Simulation summary

missing O atom near the interface of amorphous La<sub>2</sub>O<sub>3</sub> with amorphous HfO<sub>2</sub> (4.1 Å deep in the a-HfO<sub>2</sub> layer measured from interface 2, bonded to 3 Hf) was studied in r²SCAN (remark: one site in one model; a metastable level in HSE06; the glass itself may hold the carrier; the same calculation in HSE06 missed its lab check), where its thermodynamic transition level ε(0/-1) relative to the valence band maximum of amorphous La<sub>2</sub>O<sub>3</sub> equals 3.48 eV and its thermodynamic transition level ε(-1/-2) relative to the valence band maximum of amorphous La<sub>2</sub>O<sub>3</sub> equals 3.47 eV. Within TASK, oxygen vacancy with 2 incorporated hydrogen atoms near the interface of amorphous La<sub>2</sub>O<sub>3</sub> on amorphous SiO<sub>2</sub> (6.0 Å from interface 1 on the amorphous SiO<sub>2</sub> side) (remark: one site in one model; one charge is only metastable; the passivant doesn't stay bonded at the defect; the defect moves or rebonds away from this site; its rebonding leaves an atom further out short of a bond; an unsure charge correction; the same calculation in HSE06 missed its lab check) is found to have a thermodynamic transition level ε(+3/+2) relative to the valence band maximum of amorphous La<sub>2</sub>O<sub>3</sub> of -0.14 eV.